| compound | symmetry | case | functional | remark | result |
|---|---|---|---|---|---|
| N2H4 adsorbed on the hydroxylated monoclinic ZrO2 (-111) surface (4.5 bridging OH/nm²) | - | undissociated, 0.75 molecules/nm² | RPBE-D3//r²SCAN+rVV10 | not checked against measurements | adsorption energy (negative if bound) -1.23 eV |
| an interstitial N2 molecule in amorphous In-Ga-Zn oxide (In:Ga:Zn = 1:3:2) | - | at a site beside a void where it rests at charge 0 as an N2 molecule, with N bonded to no metal, and N bonded to no metal, Fermi level at the conduction band minimum, against N2 gas | HSE06 (relaxed in HSE06) | a learned potential made the glass; not checked against measurements; without dispersion; one site in one model | formation energy (charge 0) 1.26 eV |
| adsorbate-free Ir (111) facet | - | O atom (bonded to C, and to Ir of the surface) of intact adsorbed HCOOH, surface coverage 0.98 nm⁻² | r²SCAN ΔSCF on r²SCAN+rVV10 geometries | - | core-level O 1s binding energy (from the Fermi level, calibrated to one measured line) 532.25 eV |
| a-Al2O3 on a-SiO2 | - | Al atom (bonded to 4 O at 1.74 to 1.82 Å; 2.5 Å from the defect's centre; 0.1 Å into the amorphous Al2O3 from the interface) at interstitial H (charge +1; 1.9 Å into the amorphous SiO2 from the interface) in a stack | PBEsol ΔSCF on HSE06 geometries | atoms' shifts narrowly missed their lab check; one small model of the interface; the frozen core made Al's shifts 12% off in test molecules | core-level Al 2p binding-energy shift (relative to the same atom without the defect) 1.45 eV; initial-state part of the Al 2p shift (relative to the same atom without the defect) 1.45 eV; final-state (screening) part of the Al 2p shift (relative to the same atom without the defect) 0.00 eV |
| the transition state of the gas-phase oxidative addition WCp2 + SiH4 → WH(SiH3)Cp2 | - | singlet path | ωB97X-D3(BJ) | spin-contaminated | magnitude of the imaginary frequency 282 cm-1; total Hirshfeld charge on the first reactant's atoms 0.02 e; magnitude of the net spin population on the first reactant's atoms 0.07 |
| gas-phase dissociative ionization e⁻ + HfCp2(NH2)2 → HfCp2(NH2) + NH2⁺ + 2 e⁻ | - | - | PBE0-D3(BJ)//ωB97X-D3(BJ) | not checked against measurements | thermochemical threshold energy at 0 K 14.66 eV |
| amorphous SiBCN containing 8 atomic percent hydrogen (modeled as Si28B24N54C8H10) | - | one HF molecule, at one cell's bottleneck, in a ring of 5 Si, 4 B, 1 C and 8 N atoms, centred 1.73 Å from the nearest atom of the undisturbed glass, closest contact F to H 1.79 Å, at the transition state | r²SCAN+rVV10 | the glass is a bond-switching model; for the intact gas, which may also react with the glass | Bader charge of the molecule -0.06 e; bond length in the molecule 0.958 Å; largest displacement of an atom of the glass 0.70 Å; strain energy of the glass 0.24 eV |
| wz-GaN:Mg,Nb with 25% Mg and 12.5% Nb as percentages of all cation sites | - | fully relaxed, single Ga30Mg12Nb6N48 SQS | DFT (r2SCAN) | not checked against measurements | electromechanical coupling kt² 4.5 % |
| Si(111), with one H on each top Si atom | - | F atom (in C5H3F6O2; bonded to C; one of 6 alike) of reacted hexafluoroacetylacetone (enol) (turned into C5H3F6O2 (with H from the slab, on Si)), coverage 0.87 per nm² | PBEsol ΔSCF on r²SCAN+rVV10 geometries | its lab check passed, but had no case like this; other products may be lower | core-level F 1s binding energy (from the vacuum level of the adsorbate-free surface, calibrated to one measured line) 692.74 eV |
| isolated system of one neutral argon atom and one neutral rubidium atom | - | for the lowest-energy unrestricted determinant found | scalar-relativistic r²SCAN | - | net number of unpaired spins (1.1 Å apart) 3; net number of unpaired spins (1.2 Å apart) 1; net number of unpaired spins (1.4 Å apart) 1; net number of unpaired spins (1.5 Å apart) 1; net number of unpaired spins (1.6 Å apart) 1; net number of unpaired spins (1.8 Å apart) 1 |
| Ni3Si | Pm-3m | F trapped at a vacancy of Si, F next to 12 Ni | DFT (r2SCAN) | rough, from a coarse k-mesh | relaxation volume 1.8 Å³ |
| bare (110) face of tungsten | - | tetrakis(dimethylamido)hafnium adsorbed on a full inhibitor layer of ethanol (bound by EtOH → C2H5O* + ½ H2; 6.7 per nm²), lateral cell area: 1.48 nm² | transition-state theory on r²SCAN+rVV10 | not checked against measurements; with estimated vibrations | log10 of the rate constant of molecular desorption in s⁻¹ (150 °C) 11.7 |